Computed values

Compound & Space group & Functional & Result \\
\hline
BaCu$_{2}$Ga$_{2}$ & I4/mmm, No. 139 & DFT (r2SCAN) & permittivity at 633 nm (ε1) -9.6; permittivity at 633 nm (ε2) 16 \\
Rb$_{2}$NaZnCl$_{5}$ & Cmc2$_{1}$, No. 36 & r2SCAN+SOC & valence spin splitting 0.00 meV; conduction spin splitting 0.00 meV \\